First-principles data

Q: What does r2SCAN with HSE06's shift give for amorphous Nb41Ti25Te34 oxide (remark: a learned potential made the glass)?
A: The calculated Tauc gap is 3.86 eV and the refractive index at 633 nm is 2.229.

Q: What does a learned potential give for amorphous Si0.72Ta0.17Y0.11OxNy (N/(N+O) = 0.3)?
A: The density is 3.866 g/cm³, the number density is 73.19 atoms/nm³ and the mean coordination of the cations is 4.445.

Task: estimate the r2SCAN+rVV10 result for amorphous Sn0.38Zn0.35In0.27O1.515 (remark: a learned potential made the glass).
Answer: density 6.431 g/cm³, Young's modulus 113 GPa, mean coordination of the cations 5.24, mean bond length 2.069 Å and formation energy -1.72 eV/atom

Q: What does r2SCAN+rVV10 give for amorphous Si51Al49 oxynitride with 23% N (remark: a learned potential made the glass)?
A: The density is 2.880 g/cm³, the Young's modulus is 142 GPa, the mean coordination of the cations is 4.16, the mean bond length is 1.747 Å and the formation energy is -2.58 eV/atom.

Q: What does r2SCAN with HSE06's shift give for amorphous Si0.8P0.13Ge0.07O2.065 (remark: a learned potential made the glass)?
A: The calculated Tauc gap is 6.80 eV and the refractive index at 633 nm is 1.468.

Q: What does r2SCAN give for amorphous Al0.3Si0.3Y0.26P0.14O1.79 (remark: a learned potential made the glass)?
A: The static dielectric constant is 8.06.

Task: estimate the r2SCAN+rVV10 result for amorphous Hf0.67Si0.33O2 (remark: a learned potential made the glass).
Answer: density 6.951 g/cm³, Young's modulus 102 GPa, mean coordination of the cations 5.39, mean bond length 1.982 Å and formation energy -3.44 eV/atom

Q: What does r2SCAN with HSE06's shift give for amorphous Hf0.57Si0.35Sr0.08O1.92 (remark: a learned potential made the glass)?
A: The calculated Tauc gap is 5.70 eV and the refractive index at 633 nm is 1.866.